Simulation summary

| formula | case | method | remark | result |
|---|---|---|---|---|
| interstitial O near the SiO₂/Si(110) interface | 1.7 Å deep in the Si from interface 1, bonds to 2 Si at charge 0 vs. 2 Si at charge -2 | DFT-r2SCAN | one site in one model; one charge is only metastable; its rebonding leaves an atom further out short of a bond; the defect moves or rebonds away from this site; its depth differs with its charge; the same calculation in HSE06 missed its lab check | thermodynamic charge-state transition energy (0/-1) from the top of the silicon valence band 3.52 eV; thermodynamic charge-state transition energy (0/-2) from the top of the silicon valence band 2.12 eV |
| Si₄O₅N₂/Si(001) | Si dangling bond (backed by three Si, a centre of the Pb family) with B in place of the Si near the interface, in the silicon, 0.9 Å away from interface 1 | TASK | one site in one model; the same calculation in HSE06 missed its lab check | thermodynamic charge-state transition energy (0/-1) from the top of the silicon valence band 0.53 eV |